Simulation summary

1. SiHCl₃* scission to SiHCl₂* + Cl* over Ni-terminated δ-phase Ni₂Si (100) (lattice axes b < a < c) carrying 2.9 preadsorbed PF₃ per nm², 1.05 nm² cell: r2SCAN+rVV10//rev-vdW-DF2 (remark: the same calculation in rev-vdW-DF2 missed its lab check on clean surfaces' barriers; the layer rearranges into a higher form than its reference, and a lower one may exist; an adsorbed state may be short-lived; it may split as it lands) reaction barrier measured from the adsorbed reactant 0.59 eV
2. Cl substituting for N at the (11-21) twin boundary in WC-type TaN, substituting on the most open N site, one solute atom per 0.66 nm²: DFT-r2SCAN (remark: not checked against measurements) energy of the segregated solute minus that of the solute on a substitutional site in bulk TaN -1.21 eV
3. surface reaction MoOCl₃(ads) + B(ads) → MoOCl₂(ads) + BCl(ads) on Mo(110) bearing 23.2 preadsorbed B per nm², 1.12 nm² cell: rev-vdW-DF2 (remark: this method missed its lab check on clean surfaces' barriers) activation barrier from reactants adsorbed at infinite separation 0.88 eV
4. CH₃CH(CH₃)OH(a) → CH₃C(CH₃)OH(a) + H(a) on the Ir(111) surface with a preadsorbed chlorine density of 7.8 atoms/nm², 1.03 nm² cell: RPBE//rev-vdW-DF2 (remark: the barrier may be too high, as the path starts above the reactants' lowest state; the search may have missed a lower arrangement of the layer; the barrier may be too low, as DFT didn't follow the whole path; any barrier to entering the layer is left out) E_a,app (from the gas-phase reactant) 1.63 eV